DFT results

[r2SCAN] a Si dangling bond (backed by three N) with added H near the interface of Si3N4 on the polar faces of Al0.25Ga0.75N, 1.0 Å into the amorphous Si3N4 from interface 2, the N face, (000-1), of Al0.25Ga0.75N against Si3N4 (remark: one site in one model; a lower structure may be missing; not checked against measurements): H dissociation energy to an interstitial site 5.7 Å into a-Si3N4, midgap E_F of Al0.25Ga0.75N (positive if bound) = 0.29 eV